{"formula": "ScO", "sg": "P63/m", "xc": "r2SCAN", "C11 [GPa]": 167, "C12 [GPa]": 59.8, "C13 [GPa]": 95.2, "C33 [GPa]": 204, "C44 [GPa]": 24.7}
{"formula": "Mg₃Au", "sg": "P3̄c1, trigonal", "xc": "r2SCAN", "C11 [GPa]": 111, "C12 [GPa]": 50.4, "C13 [GPa]": 33.2, "C33 [GPa]": 122, "C44 [GPa]": 33.0, "C14 [GPa]": -0.5}
{"formula": "Hf₂FeSi₂", "sg": "P4/mbm, tetragonal", "xc": "r2SCAN", "Fe-site μ_spin magnitude (incl. SOC) [μB]": 2.32}
{"formula": "ScMgSn2", "sg": "I4/mmm", "xc": "r2SCAN", "shortest Sc–Mg distance [angstrom]": 3.17, "Sn–Sn nearest-neighbor distance [angstrom]": 3.17}
{"formula": "SrRhBi2", "sg": "Immm", "xc": "r²SCAN+rVV10", "unscreened Drude ħω_p [eV]": 3.14, "minimum unscreened plasma energy over polarizations [eV]": 2.77, "energy of the lowest plasmon mode [eV]": 12.93, "total solar absorptance of an opaque surface [%]": 48, "daylight transmittance of a 10 nm film [%]": 31, "hyperbolic bandwidth [eV]": 0.00}
{"formula": "Ta₂PdS₅", "sg": "C2/m, monoclinic", "xc": "r2SCAN", "electronic density of states at the Fermi level N(EF) [per eV per atom]": 0.31}
{"formula": "Pd₃Se₂", "sg": "C2/c, monoclinic", "xc": "r2SCAN", "imaginary part of the dielectric constant due to interband transitions at 0.5 eV": 58, "imaginary part of the dielectric constant due to interband transitions at 0.75 eV": 46, "imaginary part of the dielectric constant due to interband transitions at 1 eV": 37, "imaginary part of the dielectric constant due to interband transitions at 1.25 eV": 27, "imaginary part of the dielectric constant due to interband transitions at 1.5 eV": 21, "imaginary part of the dielectric constant due to interband transitions at 2 eV": 16}
{"formula": "Rb2IrBr4F2", "sg": "I4/mmm", "xc": "r²SCAN+rVV10", "volume per atom [A^3/atom]": 27.7}
{"formula": "C6H4N2O7U", "sg": "C2", "xc": "r²SCAN+rVV10", "shortest O–H distance [angstrom]": 0.99, "shortest C–H distance [angstrom]": 1.08, "shortest C–O distance [angstrom]": 1.23, "shortest C–N distance [angstrom]": 1.33, "shortest U–O distance [angstrom]": 1.77}
{"formula": "La₄MnSe₇", "sg": "Cm, monoclinic", "xc": "r²SCAN+rVV10", "average La Bader charge [e]": 1.84, "average Mn Bader charge [e]": 1.21, "average Se Bader charge [e]": -1.22}
{"formula": "Sc₂CoCuC", "sg": "P4/mmm, tetragonal", "xc": "r2SCAN", "modulus of rigidity [GPa]": 74.3, "E-modulus [GPa]": 187, "Poisson's ratio": 0.26, "ρ [g cm⁻³]": 5.09, "incompressibility K [GPa]": 126, "A^U": 1.2}
{"formula": "Cs2MnSiS4", "sg": "Fddd", "xc": "r²SCAN+rVV10 shifted to the HSE06 gap", "n∞": 1.93, "high-frequency dielectric constant ε∞": 3.71, "refractive index at 589 nm": 1.98, "birefringence in the long-wavelength limit": 0.111, "birefringence at 589 nm": 0.126, "Abbe number": 26}
{"formula": "ScMg5Au6", "sg": "Immm", "xc": "r2SCAN", "Sc-3d N(EF) per eV per Sc atom": 1.03, "Au-5d N(EF) per eV per Au atom": 0.055}
{"formula": "La2Pt4AuSn3", "sg": "P-4m2", "xc": "r2SCAN", "CIE 1976 lightness": 76, "CIELAB red-green coordinate a*": -3, "CIELAB b* (+ yellow, − blue)": 10, "CIELAB chroma": 11}
{"formula": "Cr₃Sb(PO₄)₄", "sg": "Pm, monoclinic", "xc": "r²SCAN+U", "modulus of rigidity [GPa]": 38.0, "E-modulus [GPa]": 95.3, "Poisson's ratio": 0.26, "ρ [g cm⁻³]": 3.96, "incompressibility K [GPa]": 61.3, "A^U": 2.0}
{"formula": "Hf5Ga2Sb", "sg": "I4/mcm", "xc": "r2SCAN", "average Hf Bader charge [e]": 0.98, "average Ga Bader charge [e]": -1.54, "average Sb Bader charge [e]": -1.83}